r2SCAN+rVV10 predicts that a Cl atom (bonded to 3 Pt of the surface) of the adsorbed product of the step TaCl5 → TaCl4* + Cl* on bare Pt(111) (coverage 0.94 per nm²) (remark: the program warned about the relaxation's electronic state; the product may have lower forms) has a chlorine–platinum bond distance to the surface of 2.47 angstrom and a height h above the top non-H atom of the adsorbate-free slab of 1.8 angstrom.